Simulation summary

cesium chlorostannate (space group P-3m1, no. 164), (10-10) face, 6.2 Å film by vdW-DF2 => electron affinity 3.73 eV
In5P2AsSb2 (space group Imm2, no. 44), (100) face, 6.5 Å film by DFT-r2SCAN => electron affinity 4.40 eV
Rb2Cu2ZrS4 (space group C2/m, no. 12), (010) face, 3.8 Å film by DFT-r2SCAN => electron affinity 1.72 eV
YAuO (space group P4/nmm, no. 129), (100) face, 7.6 Å film by HISS+SOC => electron affinity 3.26 eV
LiFeAl2O6 (space group C2/m, no. 12), (010) face, 16.8 Å film by DFT-PBEsol (remark: not the ground state) => electron affinity 5.74 eV
BaLa2SnO6 (space group P21/c), (001) surface, 4.4 Å film by HISS => electron affinity 1.05 eV
Ca2CdO3, (001)-cut slab, about 10 Å thick ({110} on the underlying cubic axes), with Mg for the outermost Ca by DFT-r2SCAN => electron affinity 3.12 eV
YWN3 (space group Ama2), (010) surface, 7.2 Å film by DFT-r2SCAN => electron affinity 2.80 eV